A Ge dopant on an As site in As3 Bi1 O6 [Pc] was studied in the study of a defect (r²SCAN+rVV10, against HSE06's band edges), where its dopant formation energy at mid-gap equals 1.39 eV.
Within r²SCAN+rVV10, P2 Ra2 S6(0001) [P3̄m1] is found to have a surface formation energy of 0.2 J/m2.
Within r²SCAN, C6 Ca2 Pd1 [P6̄m2] is found to have a ρ_calc of 3.31 g/cm³, a signed distance to the hull of all other phases (positive above) of 77 meV per atom, a cohesive energy of the solid of 6.15 eV atom⁻¹ and a DOS(EF) of 0.31 per eV per atom.
Within r²SCAN, BaPbAl4O2(BO3)4 [P-1] is found to have a B0 of 50 GPa.
Within r²SCAN, against HSE06's band edges, a Ge dopant on an As site in Al4 As3 Ga1 P2 [Cmc2₁] is found to have an acceptor level position above Ev of 0.49 eV, an energy separation between the deepest defect level and the nearest band edge of 0.49 eV, a photon energy at the acceptor emission maximum of 1.62 eV and a classical carrier capture barrier ΔEb of 4.69 eV.
Within r²SCAN, interstitial Cu in V4WMo3O22 [Cc] is found to have an excess volume of the cell with one added Cu atom over the pristine cell of 18.8 Å³ and a difference in total cell magnetic moment (with minus without one interstitial Cu atom) of 1.1 μB.
Cs1 Ge10 La4 Ni9 Zn1 [Cc] was studied in r²SCAN, where its ρ_calc equals 7.12 g/cm³, its signed distance to the hull of all other phases (positive above) equals 28 meV per atom, its cohesive energy of the solid equals 4.53 eV atom⁻¹ and its DOS(EF) equals 0.41 per eV per atom.
monoclinic Ga₂S₃ was studied in a search for surface states (r²SCAN), where its surface band gap (semilocal DFT) equals 2.39 eV.